HSE06@PBE run on ordered Ga0.5Al0.5N (space group P3m1), -1.6% isotropic strain within the (0001) plane finished: calculated E_gap = 4.09 eV
rSCAN run on rock-salt sodium bromide, P = 1.5 GPa finished: directional harmonic mean hole mass ⟨1/m_h*⟩⁻¹ = 0.951 m0
r2SCAN meta-GGA run on Hf3ZrTi2N6 (space group P-1), -1.6% isotropic strain within the (001) plane finished: lattice parameter a = 3.102 Å, unit cell dimension b = 5.358 Å, cell length c = 8.396 Å, ρ_calc = 10.31 g/cm³, mean distance to the closest neighbouring atom = 2.189 Å, d_min(N–first shell) = 2.166 Å
r2SCAN meta-GGA run on ordered HgSe0.5Te0.5 (space group R3m) finished: elastic tensor component C44 = 10.88 GPa, ν (Hill average) = 0.368, v_L (polycrystal) = 2.812 km/s, speed of sound (shear waves, polycrystal) = 1.286 km/s, θ_D from the mean sound velocity = 134.9 K
r2SCAN meta-GGA run on NbTi2TaGe4 (space group Pmmm), P = 16 GPa finished: lattice parameter a = 3.543 Å, unit cell dimension b = 4.540 Å, cell length c = 7.428 Å, ρ_calc = 9.173 g/cm³, mean distance to the closest neighbouring atom = 2.545 Å, average Ge-site bond length (12 nearest neighbors) = 2.793 Å
DFT (PBEsol) run on LiAgCl2 (space group R-3m) finished: E_f = -1.09 eV per atom
DFT (PBE) run on Cd2Nb2O7 (space group Fd-3m) (remark: doubtful) finished: directional harmonic mean hole mass ⟨1/m_h*⟩⁻¹ = 1.691 m0
DFT-LDA run on Sr2ZrNbO6 (space group P4/mmm), P4/mmm starting geometry finished: electronic DOS in a window of about ±0.2 eV centered on the Fermi energy = 0.250 states/eV per atom
r2SCAN meta-GGA run on MoZrV2Si4 (space group Pmm2) finished: cell volume per atom = 14.8 Å3/atom
MACE-MPA-0 (machine-learned potential) run on Li2PbSb2O7 (space group I4/mmm) finished: E_f = -1.66 eV per atom
DFT (PBEsol) run on CrTaSe4, 2D form, uniaxial Δa/a_0 = +1.6%, with a the shortest lattice vector finished: WF = 5.07 eV
PBE+U run on HoGdAl6 (space group P6_3/mmc) finished: cell volume per atom = 19.5 Å3/atom
r2SCAN meta-GGA run on ReNi4 (space group I4/m) (remark: doubtful) finished: electronic DOS in a window of about ±0.2 eV centered on the Fermi energy = 0.554 states/eV per atom
optB88-vdW run on ordered HfSe1.25Te0.75 (space group Cm), ordered, space group Cm, 33% unlike pairs (remark: doubtful: it includes the strain energy of another functional's geometry) finished: E_f = -1.25 eV per atom
DFT (PBE) run on Ag2PbGeSe4 (space group I-4), uniaxial [110] strain of +1% finished: calculated E_gap = 0.51 eV
WC run on Au3La (space group Fm-3m), lattice parameters set to Mg3La values finished: Fermi velocity averaged over the Fermi surface = 7.319 10⁵ m/s
optB88-vdW run on GeBi2Se2Te2 (space group Pmm2) finished: cell volume per atom = 32.5 Å3/atom
DFT (PBEsol) run on BaCaTi2O6 (space group I-42m), +3.6% biaxial strain in (100), no Poisson relaxation finished: mean distance to the closest neighbouring atom = 2.131 Å, d_min(O–first shell) = 1.984 Å, maximum first-shell O–neighbour separation r_max = 2.040 Å
DFT-LDA run on CdCoO2 (space group P-4m2) (remark: not the ground state) finished: B_0 = 131 GPa
PBEsol+D3 run on cubic indium nitride finished: B_0 = 141 GPa [lab value: InN (wurtzite, P63mc): bulk modulus = 126 GPa]
DFT (PBE) run on Ta3TiSi4 (space group Pm-3m) finished: E_f = -0.16 eV per atom
DFT (PBEsol) run on ordered CoGe0.5Si0.5 (space group P2_1/m) finished: electronic DOS in a window of about ±0.2 eV centered on the Fermi energy = 0.619 states/eV per atom, near-E_F spin polarization = -14.61 %, maximum local spin moment = 0.272 μ_B
DFT (PBEsol) run on tetragonal zirconia finished: static dielectric constant κ = 50.0 [lab value: static permittivity = 26 (tetragonal, ceramic, 298 K, at 100 kHz)]
r²SCAN+D3(BJ) run on NbRuO4 (space group Cmmm) finished: electronic DOS in a window of about ±0.2 eV centered on the Fermi energy = 0.362 states/eV per atom, near-E_F spin polarization = -69.07 %, maximum local spin moment = 0.768 μ_B
r2SCAN meta-GGA run on schreibersite (triiron phosphide) finished: net spin moment = 1.74 μB/atom [lab value: saturation moment per atom = 1.35 μB]
PET-OMat-S (machine-learned potential) run on ZrNbSi4 (space group F222) finished: B_0 = 143 GPa
DFT (PBE) run on NaLaZr2O6 (space group Pmm2) finished: maximum first-shell La–neighbour separation r_max = 2.771 Å
GFN1-xTB (tight binding) run on GaB3As4 (space group Imm2), at 3 GPa (remark: doubtful: it relaxed to a cell whose proportions differ from the given one's by over 8%) finished: electronic DOS in a window of about ±0.2 eV centered on the Fermi energy = 0.139 states/eV per atom
r²SCAN+rVV10 run on Pt3PdGeSi3 (space group Pm) finished: electronic DOS in a window of about ±0.2 eV centered on the Fermi energy = 0.248 states/eV per atom
RPBE run on Cd4Sn2SiGeO12 (space group R-3) finished: electron band mass = 0.17 m0
WC run on NbSi7C8 (space group P3m1) finished: electronic DOS in a window of about ±0.4 eV centered on the Fermi energy = 0.129 states/eV per atom
DFT (PBE) run on ordered K0.5Li0.5Te (space group P6_3/mmc), P = 1 GPa finished: cell volume per atom = 33.8 Å3/atom